When the band of the antisymmetric deformation of CH3 bonded to N (mixed with the antisymmetric deformation of CH3 bonded to C; scissor of CH2 bonded to C and N; 5 modes per cell) at the reacting site before the step O-H* + (O)2Hf(NEtMe)2* → (O)3Hf(NEtMe)* + HNEtMe (earlier: Hf(NEtMe)4 binds at O-H and loses NEtMe as HNEtMe, then the grafted group loses NEtMe as HNEtMe to another O-H) on amorphous SiO2 with 4.1 OH/nm² (supercell cross-section 1.5 nm²) is calculated with rev-vdW-DF2 (remark: not checked against measurements; one small patch, and a learned potential made the glass), the infrared intensity (per cell, field normal to the surface) is 8.7 km/mol.
We ran DFT (PBEsol) on the band of the C-C stretch of CH3 bonded to C (mixed with the rock of CH3 bonded to C; skeletal bend at S bonded to C and two Hf; the higher in wavenumber of 2 such; one mode per cell) at the reacting site after the step OH* + EtSH → SEt* + H2O on hydroxylated m-HfO2(-111) with 2.3 terminal and 2.3 bridging OH groups per nm² (supercell cross-section 1.3 nm²) (remark: not checked against measurements; the product may have lower forms; rough, from few k-points) and found that its infrared intensity (per cell, summed over both in-plane directions) is 1.2 km/mol.
We ran r2SCAN+rVV10 on the band of the Zn-O stretch of O bonded to two Ga and two Zn (mixed with the Zn-C stretch of CH2 bonded to C and Zn; one mode per cell) at the reacting site after the step O-H* + ZnEt2 → O-ZnEt* + C2H6 on amorphous InGaZnO4 with 6.9 OH per nm² (1.2 nm² cell) (remark: not checked against measurements; one small patch, and a learned potential made the glass; noisy force constants; the product may have lower forms) and found that its infrared intensity (per cell, field normal to the surface) is 4.1 km/mol.
When the band of the bend of OH bonded to three Al (the lower in wavenumber of 2 such; one mode per cell) at the reacting site before the step O-H* + HfCl4 → O-HfCl3* + HCl on amorphous Al2O3 with 7.2 OH/nm² (supercell cross-section 1.1 nm²) is calculated with DFT (PBEsol) (remark: not checked against measurements; one small patch, and a learned potential made the glass; other bonds also changed, which the equation doesn't show), the infrared intensity (per cell, field normal to the surface) is 12 km/mol.